Task: estimate the HSE06 result for Zn on Ga's site next to a vacancy of N in wurtzite GaN [P63mc] (charge +1, spin 1/2, about Cs symmetry, nucleus: Ga with 3 N at 1.90 Å, with the most spin, mean of 2 alike) (remark: this charge is never the stable one; the isotropic part lacks core polarization).
Answer: A_iso(⁶⁹Ga) 144 MHz and dipolar hyperfine coupling T(⁶⁹Ga) (A∥ = A_iso + 2T) 34.0 MHz

Q: What does PBEsol on HSE06 geometries give for Be on Ga's site next to a vacancy of Ga in beta-Ga2O3 [C2/m] (charge -1, spin 1/2, on the Ga site with 4 O at a mean 1.84 Å and the Ga site with 6 O at a mean 2.00 Å, about C1 symmetry, nucleus: Ga with 4 O at 1.80 to 1.97 Å, 2.78 Å from the atom with the most spin) (remark: this charge is never the stable one; the ground state is unsure; the isotropic part lacks core polarization)?
A: The A_iso(⁶⁹Ga) is -46.0 MHz and the dipolar hyperfine coupling T(⁶⁹Ga) (A∥ = A_iso + 2T) is 1.98 MHz.